First-principles data

| compound | space group | case | theory | result |
|---|---|---|---|---|
| Al1 In1 S3 | R3c, no. 161 | -3% strain applied along the [0001] axis | PET-OMat-S (machine-learned potential) | E_strained − E_unstrained 5.553 meV per atom; uniaxial stress (+ tensile, − compressive) -3.021 GPa |
| MgSnN2 | I-42d | -2% uniaxial strain along [100] | PET-MAD-S 1.6 (machine-learned potential) | E_strained − E_unstrained 1.592 meV per atom; uniaxial stress (+ tensile, − compressive) -1.784 GPa |
| ordered Mg0.5Cd0.5S | P3m1, no. 156 | -1% strain applied along the [1-100] axis | CHGNet 0.3.0+D3(BJ) (machine-learned potential) | E_strained − E_unstrained 0.181 meV per atom; uniaxial stress (+ tensile, − compressive) -0.193 GPa |
| Ge1 Sc2 Te4 | R-3m, no. 166 | under biaxial strain of +1.5% in the (0001) plane, other dimensions fixed | r2SCAN+rVV10 | E_strained − E_unstrained 3.967 meV per atom; mean in-plane stress σ∥ (positive = tensile) 1.408 GPa |
| Zn5S2Se2Te | R3m | +1.5% biaxial strain in the (10-10) plane | r2SCAN meta-GGA | E_strained − E_unstrained 3.768 meV per atom; mean in-plane stress σ∥ (positive = tensile) 1.759 GPa |
| alpha-platinum dioxide | P6_3mc, no. 186 | +1% (0001) biaxial strain | r2SCAN+D3(BJ) | E_strained − E_unstrained 3.178 meV per atom; mean in-plane stress σ∥ (positive = tensile) 4.475 GPa |
| ordered AlP0.8Sb0.2 | I-4, no. 82 | under biaxial strain of -4.5% in the (001) plane, other dimensions fixed | PET-OMAD-S (machine-learned potential) | E_strained − E_unstrained 50.99 meV per atom; mean in-plane stress σ∥ (positive = tensile) -9.143 GPa |
| davemaoite (calcium metasilicate) | Pm-3m, no. 221 | -1% strain applied along the [001] axis | GGA-PBEsol | E_strained − E_unstrained 0.903 meV per atom; uniaxial stress (+ tensile, − compressive) -2.980 GPa |